DFT results

Calculations on a supported Ta_6 cluster on bare TiC(100) (lowest flat-lying form) with r2SCAN+rVV10 (remark: the program warned about an electronic state) yield a shortest Ta-Ta distance within the cluster of 2.51 Å, a shortest distance to a surface C atom of 1.99 Å, a net Bader charge on the cluster of 1.89 e, a net Hirshfeld spin moment on the cluster of 0.6 μB and an adhesion energy against the free cluster frozen in this shape (positive if bound) of 20.11 eV.
Calculations on Ta_6 on bare Si(100)-p(2×2) with tilted (buckled) dimers (lowest heaped or upright form) with r2SCAN+rVV10 (remark: an atom lies within the surface) yield a shortest Ta-Ta distance within the cluster of 2.61 Å, a shortest distance to a surface Si atom of 2.52 Å, a net Hirshfeld spin moment on the cluster of 0.3 μB and an adhesion energy against the free cluster frozen in this shape (positive if bound) of 19.80 eV.
With r2SCAN+rVV10, we obtain for a 3-atom Ta cluster on single-layer hexagonal BN (lowest flat-lying form) a shortest Ta-Ta distance within the cluster of 2.43 Å, a shortest distance to a surface N atom of 2.23 Å, a net Bader charge on the cluster of 1.17 e, a net Hirshfeld spin moment on the cluster of 0.9 μB and an adhesion energy against the free cluster frozen in this shape (positive if bound) of 3.52 eV.
Calculations on Ta_6 on single-layer MoS2 (lowest flat-lying form) with r2SCAN+rVV10 yield a shortest Ta-Ta distance within the cluster of 2.84 Å, a shortest distance to a surface S atom of 2.30 Å, a net Bader charge on the cluster of 5.19 e, a net Hirshfeld spin moment on the cluster of 0.0 μB and an adhesion energy against the free cluster frozen in this shape (positive if bound) of 13.53 eV.
With r2SCAN+rVV10, we obtain for a 3-atom Ta cluster on Ru(0001) (lowest flat-lying form) a shortest Ta-Ta distance within the cluster of 3.09 Å, a shortest distance to a surface Ru atom of 2.36 Å, a net Bader charge on the cluster of 2.30 e, a net Hirshfeld spin moment on the cluster of 0.0 μB and an adhesion energy against the free cluster frozen in this shape (positive if bound) of 18.71 eV.
With PBEsol, we obtain for Ta4/Ti(0001) (lowest flat-lying form) (remark: the program warned about an electronic state; the slab's magnetism may be an artefact) a shortest Ta-Ta distance within the cluster of 2.61 Å, a shortest distance to a surface Ti atom of 2.43 Å, a net Hirshfeld spin moment on the cluster of 0.0 μB and an adhesion energy against the free cluster frozen in this shape (positive if bound) of 15.17 eV.
With r2SCAN+rVV10, we obtain for a cluster of 3 tantalum atoms on an octahedrally coordinated (1T) HfS2 monolayer (lowest flat-lying form) a shortest Ta-Ta distance within the cluster of 2.59 Å, a shortest distance to a surface S atom of 2.42 Å, a net Bader charge on the cluster of 2.26 e, a net Hirshfeld spin moment on the cluster of 0.7 μB and an adhesion energy against the free cluster frozen in this shape (positive if bound) of 7.40 eV.
With r2SCAN+rVV10, we obtain for Ta_2 cluster on the clean m-HfO2(-111) surface (lowest flat-lying form) a shortest Ta-Ta distance within the cluster of 2.42 Å, a shortest distance to a surface O atom of 2.03 Å, a net Bader charge on the cluster of 0.73 e, a net Hirshfeld spin moment on the cluster of 0.4 μB and an adhesion energy against the free cluster frozen in this shape (positive if bound) of 5.98 eV.